crystal, symmetry, method, remark, theoretical bandgap [eV]
Rh2IrGa3, P4/mmm, DFT-r2SCAN, -, 0.0
tetragonal Rb2MgCdBi2, "P-4m2, tetragonal", DFT-HSE06, -, 0.4
triclinic RbPuSiSe4, "P-1, triclinic", r2SCAN+rVV10, -, 0.8
monoclinic Ba5Zn, "C2/m, monoclinic", DFT-r2SCAN, -, 0.0
rhombohedral Mg2Am3Sb3O14, "R-3m, rhombohedral", DFT-HSE06, -, 2.3
CrPSe4, P-1, r2SCAN+rVV10, -, 1.0
Be3(PO4)2, C2/c, DFT-HSE06, -, 8.6
tetragonal SrMgPt2In, "I-4m2, tetragonal", DFT-r2SCAN, -, 0.0
Co2GeS4, Fd-3m, DFT-r2SCAN, -, 0.0
triclinic C15H14BrNO3, "P-1, triclinic", DFT-HSE06, -, 3.5
rhombohedral Y3BiO6, "R-3, rhombohedral", GW (G₀W₀@r2SCAN), -, 4.4
Ho5Co4Si14, P21/c, DFT-r2SCAN, 4f levels left out, 0.0
rhombohedral ZnHfN2, "R-3m, rhombohedral", DFT-HSE06, -, 2.2
monoclinic BaAsS3, "P21/c, monoclinic", r2SCAN+rVV10, -, 2.5
monoclinic Cs2MnNp2Se6, "C2/m, monoclinic", DFT-HSE06, -, 1.9
CrRhTiO6, P42nm, r2SCAN+U, -, 0.0